DFT results

DFT (PBEsol) gives Na2Li (P-3m1) a volume of 30.9 Å³ per atom.